Simulation summary

Task: estimate the WC result for MoPt2-type Pt$_2$W.
Answer: density of states within about 0.4 eV of the Fermi energy 0.524 states/eV per atom

Q: What does r2SCAN give for the AgRuScY(110) surface [P4mm, tetragonal] (11.7 Å film)?
A: The computed band-gap energy is 0.00 eV.

Q: What does r2SCAN give for Al$_8$Cr$_4$Lu [I4/mmm, tetragonal]?
A: The density of states within about 0.4 eV of the Fermi energy is 0.530 states/eV per atom and the spin polarization ratio near the Fermi energy is -7.23 %.

Task: estimate the MACE-MPA-0 (machine-learned potential) result for a neutral O vacancy (site 3 of 3) in BiSeO3Cl [P212121] (24-atom cell, from the pure elements).
Answer: E$_{form}$ 2.48 eV

Q: What does HSE06 give for a neutral Zr antisite on the Zn site (Zr$_{\mathrm{Zn}}$) (8-fold site) in Zn$_3$ZrY$_2$ [P$\bar{3}$m1, trigonal] (36-atom cell)?
A: The density of states within about 0.4 eV of the Fermi energy is 0.653 states/eV per atom.

Q: What does r2SCAN give for a neutral Si vacancy (V$_{\mathrm{Si}}$) (site 7 of 8) in ordered Hf$_{0.5}$Ti$_{0.5}$NiSi$_4$ [P1, triclinic] (36-atom cell)?
A: The mean radial displacement of the defect's first coordination shell (positive outward) is 0.037 angstrom and the largest displacement of a host atom is 0.102 angstrom.

Q: What does r2SCAN+rVV10 give for Al$_5$Fe$_3$ [P4/mmm, tetragonal]?
A: The computed band-gap energy is 0.00 eV.

Q: What does SevenNet-l3i5 (machine-learned potential) give for Hf3CoPt2Ge3 [Amm2]?
A: The V/N is 16.4 Å³ per atom.

Task: estimate the PBEsol result for the ordered Cd$_{0.4}$Hg$_{0.2}$Zn$_{0.4}$Se(11$\bar{2}$0) surface [R3m, rhombohedral] (4.2 Å film).
Answer: surface energy 0.25 J/m2

Task: estimate the r2SCAN result for the Ga$_4$YMg$_2$(100) surface [C2/c, monoclinic] (8.1 Å film).
Answer: workfunction 3.91 eV

Q: What does r2SCAN give for Ge substituting for O (site 2 of 3) in Ba2LaRuO6 [P-1] (1 in 18) (remark: not the ground state)?
A: The mean distance between the dopant and the closest atom is 1.807 angstrom and the volume change per atom is 2.731 %.

Q: What does vdW-DF2 give for a neutral Ti vacancy (V$_{\mathrm{Ti}}$) in Al$_3$ZnTi$_2$ [P6$_3$/mmc, hexagonal] (36-atom cell, from the pure elements) (remark: doubtful: it includes the strain energy of another functional's geometry)?
A: The E$_{form}$ is 1.81 eV.